Task: estimate the transition-state theory on rev-vdW-DF2//r2SCAN+rVV10 result for the reaction O-H* + CoCp(CO)2 → O-Co(CO)2* + CpH (CoCp(CO)2 = dicarbonyl(cyclopentadienyl)cobalt) on a-HfO₂ with a surface OH coverage of 6.7 per nm² (A = 1.19 nm², P = 10 Pa) (remark: this method missed its lab check on sticking probabilities; one patch of a glass that a learned potential made; other bonds change too; the saddle may be that of another motion; with estimated vibrations).
Answer: log10 of the rate constant of the reaction from the adsorbed state in s⁻¹ (250 °C) -4.1

Task: estimate the transition-state theory on r2SCAN+rVV10 result for the reaction C2H3O2* + HCl → AcOH + Cl* at a full inhibitor layer of acetic acid (bound by AcOH + OH* → C2H3O2* + H2O; 0.7 per nm²) on amorphous SiO₂ with a methylated surface, used as a model of SiOCH, having 2.8 Si-CH₃ and 1.4 OH per square nanometer (A = 1.45 nm², P = 10 Pa) (remark: this method missed its lab check on layers' densities and losses; a higher saddle may lie on the way; one patch of a glass that a learned potential made; the saddle covers only part of the step; the slab may have a lower form).
Answer: log10 of the net rate per site in s⁻¹, ignoring competing reactions (150 °C) -4.9, log10 of the net rate per site in s⁻¹, ignoring competing reactions (250 °C) -3.9, log10 of the net rate per site in s⁻¹, ignoring competing reactions (350 °C) -3.2 and log10 of the net rate per site in s⁻¹, ignoring competing reactions (450 °C) -2.7

Q: What does rev-vdW-DF2//r2SCAN+rVV10 give for the reaction [C6H5O3P]H* + MoCl5 → [C6H5O3P]MoCl4* + HCl at a full inhibitor layer of phenylphosphonic acid (bound by PhPO3H2 → PC6H6O3* + ½ H2; 4.5 per nm²), less one molecule per cell, on bare TiN(100) surface (slab cell with a surface area of 1.78 nm²) (remark: not checked against measurements)?
A: The reaction energy (from the separated reactants to the adsorbed products) is 0.63 eV and the reaction energy (from the separated reactants to the separated products) is 0.43 eV.

Task: estimate the r2SCAN+rVV10 result for the reaction [C2H6N]* + WF6 → F* + [C2H6N]WF5 at a full inhibitor layer of bis(dimethylamino)dimethylsilane (bound by SiMe2(NMe2)2 → SiC4H12N* + C2H6N*; 1.3 per nm²) on clean W(110) (slab cell with a surface area of 1.48 nm²) (remark: not checked against measurements; a lower path may exist; an unconfirmed saddle; other bonds change too).
Answer: transition-state energy (relative to the separated reactants) -0.95 eV and activation barrier (from the adsorbed state) 0.29 eV

Task: estimate the transition-state theory on r2SCAN+rVV10 result for tris(acetylacetonato)rhodium adsorbed on a full inhibitor layer of aniline (bound by aniline → C6H6N* + ½ H2; 1.9 per nm²) on clean Ru(0001) (slab cell with a surface area of 1.57 nm²) (remark: not checked against measurements; with estimated vibrations).
Answer: Arrhenius activation energy of molecular desorption (250 °C) 0.91 eV, log10 of the prefactor of molecular desorption in s⁻¹ (250 °C) 18.8, log10 of the rate constant of molecular desorption in s⁻¹ (150 °C) 7.9, log10 of the rate constant of molecular desorption in s⁻¹ (250 °C) 10.0 and log10 of the rate constant of molecular desorption in s⁻¹ (350 °C) 11.4

Task: estimate the transition-state theory on rev-vdW-DF2//r2SCAN+rVV10 result for the reaction [C5H4N]* + Ru(chd)(CO)3 → [C5H4N]Ru(chd)(CO)2* + CO (Ru(chd)(CO)3 = tricarbonyl(1,3-cyclohexadiene)ruthenium) at a full inhibitor layer of pyridine (bound by pyridine → C5H4N* + ½ H2; 4.7 per nm²) on clean Cu(111) (A = 1.48 nm², P = 10 Pa) (remark: not checked against measurements; a surface atom is drawn up, over an unknown barrier; from a constrained structure, not a true saddle; with estimated vibrations).
Answer: Arrhenius activation energy of the reaction from the adsorbed state (250 °C) 3.25 eV, log10 of the rate constant of the reaction from the adsorbed state in s⁻¹ (250 °C) -17.3 and log10 of the reaction probability per collision (250 °C) -32.9